First-principles data

formula  case  theory  remark  reaction energy E_rxn, non-interacting separate adsorbates [eV]
the reaction CHC* → CH* + C* on Ru(0001) precovered with 3.9 CO per nm²  1.02 nm² cell  optB88-vdW//rev-vdW-DF2  not checked against measurements  -0.18
the reaction N2H4* → 2 NH2* on Mo(110) precovered with 1.7 PhEt per nm²  1.75 nm² cell, PhEt: ethylbenzene  r²SCAN+rVV10//rev-vdW-DF2  not checked against measurements; the search may have missed a lower arrangement of the layer  -3.04